{"compound": "Fm-3m neodymium monosulfide (100)/P4_2/nmc hafnium oxide (001) contact", "method": "r2SCAN+rVV10 with HSE06 band edges", "remark": "this method failed a lab check: a barrier's change between two metals on one substrate; 4f levels left out", "electron Schottky barrier [eV]": 1.33, "hole Schottky barrier [eV]": 4.97}
{"compound": "P6_3/mmc ruthenium (0001) on a P-3m1 lanthanum oxyselenide (0001) substrate", "method": "r2SCAN+rVV10", "remark": "this method failed a lab check: work of separation", "interfacial work of separation [J/m²]": 1.39}
{"compound": "I4/mcm TiSb2(110) on P4/nmm NdOCl(001)", "method": "r2SCAN+rVV10", "remark": "this method failed a lab check: work of separation", "interfacial work of separation [J/m²]": 0.37}
{"compound": "ScCu in contact with SiGe (100)", "method": "r2SCAN with HSE06 band edges", "remark": "this method failed its lab check", "electron Schottky barrier [eV]": 0.25, "hole Schottky barrier [eV]": 0.78}
{"compound": "P4/nmm lanthanum oxyfluoride (001)/I4/mmm Na4OI2 (001) heterojunction", "method": "r2SCAN+rVV10 with HSE06 band edges", "barrier height for holes going from LaOF to Na4OI2 [eV]": -1.66, "barrier height for electrons going from Na4OI2 to LaOF [eV]": 1.01}
{"compound": "Pm-3m PrCd (100) on an I-42d CuPN2 (101) substrate", "method": "r2SCAN+rVV10", "minimum distance across the interface d_min [angstrom]": 2.33, "interface dipole barrier [eV]": -1.74}
{"compound": "P-3m1 Sb2Te (0001)/Fm-3m potassium hexafluorosilicate (111) contact", "method": "r2SCAN+rVV10 with HSE06 band edges", "remark": "this method failed a lab check: a barrier's change between two metals on one substrate", "electron Schottky barrier [eV]": 4.52, "hole Schottky barrier [eV]": 5.68}
{"compound": "Fm-3m magnesium silicide (110) on an I-42d copper indium diselenide (101) substrate", "method": "r2SCAN+rVV10", "interfacial work of separation [J/m²]": 1.15, "minimum distance across the interface d_min [angstrom]": 2.56, "interface dipole barrier [eV]": -0.95}
{"compound": "amorphous Ti0.9Sm0.1O1.95 on Si", "method": "dielectric-dependent PBE0", "remark": "a learned potential made the glass; this method failed its lab check; 4f levels left out", "calculated band-gap energy of the gate insulator [eV]": 4.751}
{"compound": "Fm-3m scandium monoselenide (100) on an Im-3 iridium triphosphide (100) substrate", "method": "r2SCAN+rVV10", "minimum distance across the interface d_min [angstrom]": 2.67, "interface dipole barrier [eV]": -2.09}
{"compound": "BaO-terminated cubic perovskite-structured barium stannate (001) covered by ruthenium (0001)", "method": "r2SCAN+rVV10 with HSE06 band edges", "electron Schottky barrier [eV]": -0.28}
{"compound": "Au5Sn on GaN(0001)", "method": "r2SCAN with HSE06 band edges", "remark": "this method failed its lab check", "electron Schottky barrier [eV]": 0.79, "hole Schottky barrier [eV]": 2.36}
{"compound": "Pmn2_1 Cu2HgSiS4 (010) on an I-42m silver zinc tin sulfide (110) substrate", "method": "r2SCAN+rVV10", "interfacial work of separation [J/m²]": 0.48, "minimum distance across the interface d_min [angstrom]": 2.26, "interface dipole barrier [eV]": -0.32}
{"compound": "Yb3Si5 in contact with Ga2AsSb (110)", "method": "r2SCAN with HSE06 band edges", "remark": "this method failed a lab check: a barrier's change between two contacts on one III–V crystal; this method failed a lab check: a barrier's change between two nitrides or other such compounds on Si or Ge", "electron Schottky barrier [eV]": 0.04, "hole Schottky barrier [eV]": 0.37}
{"compound": "AlGaAs (Al fraction 0.3125)/InAlP (In fraction 0.625) heterostructure grown on GaAs(001)", "method": "HSE06+SOC", "barrier height for electrons going from Al0.3125Ga0.6875As to In0.625Al0.375P [eV]": 0.011, "barrier height for holes going from Al0.3125Ga0.6875As to In0.625Al0.375P [eV]": 0.457, "calculated band gap of Al0.3125Ga0.6875As [eV]": 1.718, "calculated band gap of In0.625Al0.375P [eV]": 2.185}
{"compound": "crystalline MoScN2 electrode on amorphous hafnium oxide, with 2 O/nm² at the interface", "method": "DFT-r2SCAN", "remark": "a learned potential made the glass", "vacuum WF of the gate electrode with the dielectric removed [eV]": 4.813, "work of adhesion Wad for rigid separation [J/m²]": 3.906}
{"compound": "amorphous SiO2/largely crystalline HfO2 with an oxide layer of 75% Sc and 25% Gd", "method": "r2SCAN with HSE06's opening", "remark": "a learned potential made the glass; 4f levels left out", "calculated electronic band gap of the slab model [eV]": 5.007}
{"compound": "In0.125Al0.5Ga0.375As/gallium arsenide heterostructure grown on GaAs(001)", "method": "HSE06+SOC", "barrier height for electrons going from In0.125Al0.5Ga0.375As to GaAs [eV]": -0.310, "barrier height for holes going from In0.125Al0.5Ga0.375As to GaAs [eV]": -0.239, "calculated band gap of In0.125Al0.5Ga0.375As [eV]": 1.853, "calculated band gap of GaAs [eV]": 1.304}
{"compound": "P212121 KAs(001) on P4mm BaTiO3(100)", "method": "r2SCAN+rVV10", "interfacial work of separation [J/m²]": 0.77, "minimum distance across the interface d_min [angstrom]": 2.62, "interface dipole barrier [eV]": -2.25}
{"compound": "Immm Ti3B4 (001) on an I4/mcm silver tetrafluoroaurate (101) substrate", "method": "r2SCAN+rVV10", "minimum distance across the interface d_min [angstrom]": 1.94, "interface dipole barrier [eV]": -3.10}
{"compound": "I4_1/a barium tungstate (001) on an I4mm PZT 50/50 (110) [perovskite (100)] substrate", "method": "r2SCAN+rVV10", "interfacial work of separation [J/m²]": 1.23, "minimum distance across the interface d_min [angstrom]": 2.24, "interface dipole barrier [eV]": -0.52}
{"compound": "Hf5Ga3 on AlN(0001)", "method": "DFT-r2SCAN", "energy per unit interface area [J/m²]": 1.78}
{"compound": "P6/mmm LaCu2 (0001) on a R-3c alumina (0001) substrate", "method": "r2SCAN+rVV10", "minimum distance across the interface d_min [angstrom]": 2.76, "interface dipole barrier [eV]": 1.01}
{"compound": "potassium tantalate/Ba0.5Pb0.5SnO3 heterostructure grown on KTaO3(001)", "method": "a dielectric-dependent hybrid+SOC", "remark": "this method failed a lab check: barrier for electrons", "barrier height for electrons going from KTaO3 to Ba0.5Pb0.5SnO3 [eV]": -0.316}